First-principles data

Compound & System & Functional & Remark & Result \\
\hline
W on Ga's site with added H near the interface of amorphous Al2O3 on β-Ga2O3(-201) & 0.3 Å into the β-Ga2O3 from interface 1 & HSE06 & one site in one model; one charge is only metastable; includes a wider rearrangement of the stack; its depth differs with its charge; not checked against measurements & (0/-2) charge transition level above the VBM of β-Ga$_{2}$O$_{3}$ 4.52 eV; (-2/-3) charge transition level above the VBM of β-Ga$_{2}$O$_{3}$ 4.53 eV \\
C on O's site with added H near the interface of amorphous SiO2 on β-Ga2O3(-201) & β-Ga$_{2}$O$_{3}$, d = 3.2 Å from interface 1 & HISS & one site in one model; a metastable level in HSE06; the passivant doesn't stay bonded at the defect; includes a wider rearrangement of the stack; an unsure charge correction; its depth differs with its charge; the same calculation in HSE06 missed its lab check & (+7/+5) charge transition level above the VBM of β-Ga$_{2}$O$_{3}$ 3.99 eV; (+5/+4) charge transition level above the VBM of β-Ga$_{2}$O$_{3}$ 5.15 eV \\